{"formula": "Cl-covered Si(001)-2×1, strained by −1.5% in its plane", "case": "reaction H2(g) + Cl* → H* + HCl(g) (exchange with a surface group; the two bonds swap partners) at a surface Si atom, 2.29 nm² cell", "xc": "RPBE//r2SCAN+rVV10", "remark": "not checked against measurements", "adsorption energy before reaction (negative if bound) [eV]": 0.02, "energy of the separated products relative to the separated reactants [eV]": 0.46, "pre-desorption reaction energy, from separated reactants to adsorbed products [eV]": 0.51, "ΔE_des of the gaseous product [eV]": -0.05}